First-principles data

r2SCAN predicts that BaY₄Si₃O₁₃ (P6₃, #173) has an electron density-of-states effective mass of 2.5 m0, a N_c at 300 K of 9.8e+19 cm⁻³, an energy offset of the second conduction band from the first of 0.20 eV, an effective hole mass of 6.4 m0, a hole DOS effective mass of 10 m0 and a valence band effective density of states N_v at 300 K of 7.9e+20 cm⁻³.